Compound & Symmetry & System & Method & Remark & Result & experiment \\
\hline
Sc$_4$HfN$_4$ & R$\bar{3}$m, rhombohedral & neutral missing nitrogen atom (next to 3 Hf and 3 Sc), 36-atom cell, from the pure elements & GGA-PBEsol & - & E$_f$ 4.10 eV & - \\
Ba$_3$MnSb$_2$O$_6$ & P$\bar{3}$m1, trigonal & (10$\bar{1}$0) facet, 10.0 Å film & GGA-PBEsol & - & surface energy σ 0.66 J/m^2 & - \\
ordered InP$_{0.75}$As$_{0.25}$ & I2$_1$2$_1$2$_1$, orthorhombic & arsenic-site germanium, 1 in 4 & DFT-LDA & doubtful: it includes the strain energy of another functional's geometry & substitution energy 1.23 eV & - \\
AuAg2 & Fddd & Zn substituting for Ag (next to 8 Ag and 4 Au), 1 in 16 & r2SCAN meta-GGA & - & unit-cell edge length a 5.853 angstrom; b-axis length 5.858 angstrom; c-axis lattice parameter 24.13 angstrom; average nearest-neighbor distance at the 12-coordinate dopant site 2.867 angstrom; ΔV$_{atom}$/V$_{atom}$ -0.784 % & - \\
MgZrSb & P4/nmm, tetragonal & (001) facet, 14.7 Å film & r2SCAN meta-GGA & - & mean NN distance 2.999 angstrom; height difference between the highest and lowest nuclei in the film 11.99 angstrom; minimum atomic pair distance r$_{min}$ 2.883 angstrom & - \\
ordered Ba$_{0.5}$Sr$_{0.5}$Al$_2$S$_4$ & C222, orthorhombic & - & GGA-PBEsol & - & formation energy -1.50 eV per atom & - \\
A15 W & - & (110) facet, 15.1 Å film & r2SCAN meta-GGA & - & electron work function 4.69 eV & W (bcc, Im-3m): work function 5.25 eV (single crystal, (110) face, field emission retarding potential) \\
Mg$_2$Pb$_3$S$_3$Se$_2$ & R3m, rhombohedral & (11$\bar{2}$0) facet, 6.0 Å film & HISS+SOC & - & calculated band gap 0.64 eV & - \\